Simulation summary

HSE06 gives tetragonal Ti2TaCo3(101) surface (P4/mmm) (film thickness 8.2 Å) a calculated band gap of 0.00 eV.
HSE06 predicts that trigonal CsKNa2Te2(10-10) surface (P-3m1) (film thickness 4.6 Å) has a calculated band gap of 1.59 eV.
PBEsol predicts that the (010) surface of MoRuAl4 (Cmmm) (8.5 Å film) has a calculated band gap of 0.00 eV.
HSE06+D3 gives a two-dimensional structure of orthorhombic SiSe (Cmc2_1) (thickness 1 layer) (remark: doubtful) a calculated band gap of 0.90 eV.
r2SCAN gives monoclinic Ba2Sr8Mg(110) surface (C2/m) (film thickness 6.1 Å) a calculated band gap of 0.00 eV.
PBEsol+D3(BJ) predicts that rhombohedral LiNaPb2Br6 (R3) has a calculated band gap of 3.05 eV.
MS1 predicts that the (10-10) surface of Na3Sr3Sb2Bi (P-62m) (21.3 Å film) has a calculated band gap of 0.68 eV.
HSE12s gives trigonal CaAu2AgZn2(10-10) surface (P-3m1) (film thickness 7.7 Å) a calculated band gap of 0.00 eV.